Calculated properties

an O vacancy near the interface of amorphous Al2O3 on β-Ga2O3(-201), 1.1 Å into the β-Ga2O3 from interface 1, at a site bonded to 3 Ga by HISS (remark: one site in one model; shallow levels aren't counted) -> favoured charge state q at E<sub>F</sub> = E<sub>VBM</sub> of β-Ga<sub>2</sub>O<sub>3</sub> 2 e, stable charge state q for E<sub>F</sub> at conduction-band minimum of β-Ga<sub>2</sub>O<sub>3</sub> 0.00 e